Within LDA, Pb₃Sn₂ZnTe₆ [P4mm] (remark: doubtful: it includes the strain energy of another functional's geometry) is found to have a formation energy per atom of -0.25 eV/atom. InP [P6₃mc] (on the lattice of InAs) was studied in WC, where its K0 equals 35 GPa. Experimentally, unstrained InP (zincblende, F-43m) has a bulk modulus of 71.1 GPa (ultrasonic). TiZr₂SiO₈ [I4̄] was studied in SevenNet-0 (machine-learned potential), where its formation energy per atom equals -3.14 eV/atom. Within GGA-PBEsol, a sheet of WSTe (remark: doubtful) is found to have an ionization potential of 4.04 eV. Within GGA-PBE, PdNi₃Ge₄ [Pm] is found to have a DOS near EF (about ±0.2 eV) of 0.318 states/eV per atom. RbAgIn₂Br₈ [P1̄] (at 4 GPa) was studied in r²SCAN, where its electron effective mass equals 0.40 m₀. Within PET-OMAD-S (machine-learned potential), Lu3CuS3Te2 [P-62m] is found to have a C11 of 60.10 GPa, a C12 of 49.85 GPa, a C13 of 27.70 GPa, a C33 of 45.56 GPa and a C44 of -5.49 GPa. Within MACE-MPA-0 (machine-learned potential), Fe₃Pt₄Ni₅ [Pmmm] is found to have a K0 of 213 GPa.